{"compound": "Zr8Ga2BC", "space_group": "P422", "method": "MACE-MPA-0 (machine-learned potential)", "transverse speed of sound in a polycrystal [km/s]": 2.493, "elastic Debye temperature [K]": 315.8}
{"compound": "ordered Hf₀.₅Ti₀.₅NbO₄", "space_group": "Pmm2", "method": "rMS-RPBEl", "density of states within about 0.4 eV of the Fermi level [states/eV per atom]": 0.263}
{"compound": "ordered RbAlSe₁.₅S₀.₅", "space_group": "P1", "method": "DFT-HSE06", "volume [Å³/atom]": 32.0}
{"compound": "MgB₂S₄", "space_group": "I4/m", "method": "DFT-PBEsol", "elastic Debye temperature [K]": 424.9}
{"compound": "Ir₅CrV₄ (101)", "space_group": "P4/mmm", "system": "film thickness 10.7 Å", "method": "DFT-r2SCAN", "work function [eV]": 4.41}
{"compound": "IrTi₂Si₂", "space_group": "P4/mbm", "system": "Co_Ir, site fraction 1/8", "method": "DFT-HSE06", "substitution energy [eV]": 1.69}
{"compound": "In4HgTe3", "space_group": "P2/c", "system": "(110) surface, 11.1 Å film", "method": "DFT-HSE06", "remark": "doubtful: it includes the strain energy of another functional's geometry", "surface energy [J/m2]": 0.23}
{"compound": "ordered Sn₀.₈Ge₀.₂Se", "space_group": "I4", "method": "DFT-PBEsol", "remark": "without LO-TO splitting", "highest zone-center phonon [cm-1]": 137}